Sr12Ag2MgIn (Cmmm) was studied in DFT-r2SCAN, where its avg. distance from Mg to its 8 NNs equals 3.515 Å.
Within DFT-r2SCAN, Sr4Ca4MgAg3 (P1, #1) is found to have an avg. distance from Mg to its 8 NNs of 3.400 Å.